Rb5H4Cl (#71) / r2SCAN+rVV10 / m_e*: 0.65 m₀
In5Sb (#189) / r²SCAN / unscreened plasma frequency: 7.92 eV / v_F,rms: 11.3 ×10⁵ m/s / resistivity–mean free path product (ρλ): 9.18 ×10⁻¹⁶ Ω m² / lowest Drude plasma frequency: 7.91 eV / Drude plasma energy (maximum over directions): 7.92 eV / resistivity–mean free path product along the best axis: 9.05 ×10⁻¹⁶ Ω m²
Ca3Cu4Si4 (#71) / r²SCAN / shear modulus: 53.9 GPa / Young's modulus: 134 GPa / Poisson coefficient: 0.24 / density: 4.27 g/cc / bulk modulus: 85.5 GPa / universal anisotropy index A^U: 0.08
NaY2OsO6 (P21/c) / r²SCAN / volume: 12 Å³/atom
Ti5Mo4In (#123) / r²SCAN / average QTAIM charge of Ti: 1.08 e / average QTAIM charge of Mo: -1.14 e / average QTAIM charge of In: -0.82 e
Rh6IrGa (#123) / r²SCAN / ρλ along the worst axis: 13.9 ×10⁻¹⁶ Ω m²
Pd2Cu2Ag2Au (C2/m) / r²SCAN / Pd 4d electron count per atom (filled states): 9.5 / barycentre of the filled part of the Pd 4d band referenced to the Fermi energy: -2.39 eV / Cu 3d electron count per atom (filled states): 9.8 / barycentre of the filled part of the Cu 3d band referenced to the Fermi energy: -2.31 eV / Ag 4d electron count per atom (filled states): 9.8 / barycentre of the filled part of the Ag 4d band referenced to the Fermi energy: -4.72 eV
Mg2Pd3Ga2 (#12) / r²SCAN / principal EFG component V_zz at the Mg site: 1.53 ×10²¹ V/m² / (V_xx − V_yy)/V_zz at the Mg site: 0.01 / Mg quadrupolar coupling magnitude: 7.38 MHz / highest zero-field quadrupole resonance frequency of the Mg nuclei: 2.21 MHz / principal EFG component V_zz at the Ga site: -8.54 ×10²¹ V/m² / (V_xx − V_yy)/V_zz at the Ga site: 0.02